{"compound": "C9H10NO12Tb", "space_group": "P-1, no. 2", "method": "r²SCAN+rVV10", "ratio of bulk to shear moduli (K/G)": 2.26, "speed of longitudinal sound waves [km/s]": 4.30, "speed of sound (transverse waves) [km/s]": 2.27, "average sound speed v_avg [km/s]": 2.54, "Debye temperature (Θ_D) [K]": 353, "minimum lattice thermal conductivity κ_min [W/(m K)]": 1.1}
{"compound": "Ba3BrH5", "space_group": "Cmcm, no. 63", "method": "r2SCAN", "band gap E_g neglecting spin-orbit coupling (r2SCAN) [eV]": 3.05}
{"compound": "RbFeTe2", "space_group": "C2/c", "method": "r²SCAN+rVV10", "ΔE_f [eV atom⁻¹]": -0.6}
{"compound": "Ca2Cu2Ga3", "space_group": "C2/m, no. 12", "method": "r2SCAN", "V_zz at the Ca nucleus [×10²¹ V/m²]": -2.18, "EFG asymmetry (Ca)": 0.88, "magnitude of e²qQ/h at the Ca site [MHz]": 2.15, "highest Ca NQR frequency [MHz]": 0.422, "V_zz at the Cu nucleus [×10²¹ V/m²]": 2.14, "EFG asymmetry (Cu)": 0.26}